Calculated properties

With r²SCAN, we obtain for W2Cr2PN3 (P3m1) (remark: doubtful: it includes the strain energy of another functional's geometry) an energy of mixing from WCrN2 and WCrP2 in the P3m1 structure of 131.1 meV/atom.